Computed values

Q: What does GGA-PBEsol give for Sc4IrAg3 (P4/mmm, tetragonal)?
A: The density of electronic states g(E) within roughly 0.2 eV on either side of the Fermi level is 0.830 states/eV per atom.

Task: estimate the OFR2 result for Si5CGe4 (R3m, rhombohedral) (uniaxial strain ε = -1% along [0001]).
Answer: density of electronic states g(E) within roughly 0.2 eV on either side of the Fermi level 0.059 states/eV per atom

Task: estimate the TPSS result for Hf3NbCN3 (I4mm, tetragonal).
Answer: density of electronic states g(E) within roughly 0.2 eV on either side of the Fermi level 0.270 states/eV per atom

Task: estimate the PBEsol+SOC result for Ti4TaCo3 (P4/mmm).
Answer: density of electronic states g(E) within roughly 0.2 eV on either side of the Fermi level 1.053 states/eV per atom